Computed values

A neutral missing zinc atom (next to 3 S and 1 Te) in Zn2STe [R3m, #160] (32-atom cell, from the pure elements) was studied in r2SCAN+SOC (remark: doubtful: it includes the strain energy of another functional's geometry), where its energy of formation equals 2.50 eV. A neutral gallium-on-titanium antisite in GaTi3 [Pm-3n, #223] (32-atom cell, Ga-rich) was studied in HSE (remark: doubtful: it includes the strain energy of another functional's geometry), where its energy of formation equals -0.61 eV. A neutral missing tin atom (site 2 of 3) in Sn3Si13 [R3m, #160] (48-atom cell, Si-rich) was studied in LDA (remark: doubtful: it includes the strain energy of another functional's geometry), where its energy of formation equals 3.65 eV. Within LDA, a neutral missing selenium atom in Ge3SSeTe [Cm, #8] (24-atom cell, from the pure elements) is found to have an energy of formation of 2.62 eV. A neutral missing tin atom in Sn2TaZrSe8 [P2/m, #10] (36-atom cell, from the pure elements) was studied in rVV10 (remark: doubtful: the cell, or its vacuum, may be too small for this result), where its energy of formation equals 2.24 eV. A neutral Ga-on-Fe antisite (14-fold site) in Fe8Ga [I4/mmm] (27-atom cell, Ga-rich) was studied in r2SCAN+rVV10 (remark: doubtful: it includes the strain energy of another functional's geometry), where its energy of formation equals -0.28 eV. Within r2SCAN+SOC, a neutral hafnium-on-zirconium antisite (site 2 of 2) in Zr6HfSc [P-6m2, #187] (24-atom cell, from the pure elements) (remark: doubtful: it includes the strain energy of another functional's geometry) is found to have an energy of formation of 0.03 eV. Neutral interstitial oxygen in NiMnLa2O6 [P2_1/c, #14] (40-atom cell, from the pure elements) was studied in AM05 (remark: doubtful: it includes the strain energy of another functional's geometry), where its energy of formation equals 1.62 eV. Neutral carbon at an interstitial site in FeMoV2 [P4/mmm, #123] (32-atom cell, from the pure elements) was studied in MACE-MPA-0 (machine-learned potential), where its energy of formation equals -0.39 eV. A neutral Ru-on-Ga antisite (11-fold site) in URuGa5 [P4/mmm] (28-atom cell, from the pure elements) was studied in GGA-PBEsol, where its energy of formation equals 1.68 eV. Within HSE, a neutral tin-on-nickel antisite in SnNi6Y12 [Im-3, #204] (38-atom cell, from the pure elements) (remark: doubtful: it includes the strain energy of another functional's geometry) is found to have an energy of formation of -0.29 eV. Neutral interstitial indium in Ga2InCa5 [Fmmm, #69] (32-atom cell, from the pure elements) was studied in HSE (remark: doubtful: it includes the strain energy of another functional's geometry), where its energy of formation equals 0.65 eV. Within PET-OMAD-S (machine-learned potential), a neutral lanthanum-on-rhodium antisite in Rh3La4 [I-43d, #220] (28-atom cell, La-rich) is found to have an energy of formation of 0.53 eV. Within r²SCAN, a neutral rhodium-on-aluminum antisite (site 1 of 3) in Al5CuRh6 [C2/m, #12] (36-atom cell, from the pure elements) is found to have an energy of formation of 3.43 eV. Within r²SCAN, a neutral missing nitrogen atom (next to 1 Ta and 5 W) in MoW3Ta2N6 [Cm, #8] (36-atom cell, from the pure elements) is found to have an energy of formation of 0.34 eV. Within vdW-DF2, a neutral S-on-Sn antisite in Sn2Pt2SSe7 [P1] (36-atom cell, from the pure elements) (remark: doubtful: it includes the strain energy of another functional's geometry) is found to have an energy of formation of 1.33 eV. A neutral N vacancy (site 2 of 4) in ZrTi4NbN6 [P2/m] (24-atom cell, from the pure elements) was studied in GGA-PBEsol (remark: doubtful), where its energy of formation equals 2.55 eV. Within r²SCAN, a neutral H vacancy (site 1 of 2) in GeSH2 [Cm] (36-atom cell, from the pure elements) (remark: doubtful: it includes the strain energy of another functional's geometry) is found to have an energy of formation of 1.20 eV. A neutral Cu vacancy in MnAu5Cu2 [Pbam] (32-atom cell, from the pure elements) was studied in r²SCAN, where its energy of formation equals 0.43 eV. Neutral hydrogen at an interstitial site in Sc3SiSe2 [C2/c, #15] (36-atom cell, from the pure elements) was studied in r2SCAN+D3(BJ)-ATM (remark: doubtful: it includes the strain energy of another functional's geometry), where its energy of formation equals 0.38 eV. A neutral missing silver atom (next to 12 Ag) in Ag7Cr [Fm-3m, #225] (32-atom cell, Cr-rich) was studied in GGA-PBEsol, where its energy of formation equals 1.21 eV. A neutral aluminum-on-zinc antisite (next to 2 Al, 2 Mo and 6 Zn) in Al3Zn9Mo2 [P-3m1, #164] (42-atom cell, from the pure elements) was studied in GGA-PBEsol, where its energy of formation equals -0.08 eV. Within LDA, a neutral Nb-on-Ru antisite in Nb2MoRu [P4/mmm] (32-atom cell, from the pure elements) (remark: doubtful: it includes the strain energy of another functional's geometry) is found to have an energy of formation of 0.16 eV. Within LDA, neutral hydrogen at an interstitial site in InZnCu14 [P4/mmm, #123] (32-atom cell, from the pure elements) (remark: doubtful: it includes the strain energy of another functional's geometry) is found to have an energy of formation of -0.25 eV.